{"compound": "amorphous In-Ga-Zn oxide (In:Ga:Zn = 1:4:1)", "system": "Ga atom (bonded to 4 O; 3.80 Å from the defect) at interstitial H (charge -1; as H on metal; nearest metals In at 1.7 Å, Ga at 2.6 Å, In at 2.7 Å, Ga at 2.8 Å and Zn at 2.8 Å)", "method": "r2SCAN", "remark": "such values missed their lab check; a learned potential made the glass; usually not the lowest form at this charge", "C_Q (e²qQ/h) of ⁷¹Ga [MHz]": -12.6, "EFG asymmetry parameter η": 0.77}
{"compound": "a-InGaZnO (In:Ga:Zn = 2:3:1)", "system": "Ga atom (bonded to 4 O; 3.51 Å from the defect) at interstitial H (charge +1; as a hydroxyl; nearest metals In at 2.5 Å, In at 2.6 Å, In at 2.8 Å, In at 2.9 Å and Ga at 3.1 Å)", "method": "LAK on r2SCAN geometries", "remark": "such values missed their lab check; a learned potential made the glass", "C_Q (e²qQ/h) of ⁷¹Ga [MHz]": 11.7}
{"compound": "a-InGaZnO (In:Ga:Zn = 1:1:4)", "system": "Ga atom (bonded to 5 O and 1 H; to 5 O without the defect; 1.85 Å from the defect) at interstitial H (charge -1; as H on metal; nearest metals Zn at 1.8 Å, Ga at 1.8 Å, Zn at 2.2 Å, Zn at 2.5 Å and Zn at 2.7 Å)", "method": "LAK on r2SCAN geometries", "remark": "such values missed their lab check; a learned potential made the glass; usually not the lowest form at this charge", "C_Q (e²qQ/h) of ⁷¹Ga [MHz]": -20.3}
{"compound": "amorphous In-Ga oxide (In:Ga = 1:2)", "system": "Ga atom (bonded to 4 O; 3.31 Å from the defect) at interstitial H (charge -1; as H on metal; nearest metals In at 1.8 Å, In at 1.9 Å, Ga at 2.6 Å, Ga at 3.0 Å and Ga at 3.1 Å)", "method": "r2SCAN", "remark": "such values missed their lab check; a learned potential made the glass; usually not the lowest form at this charge; includes a lasting rearrangement of the glass", "C_Q (e²qQ/h) of ⁷¹Ga [MHz]": 15.6, "EFG asymmetry parameter η": 0.60}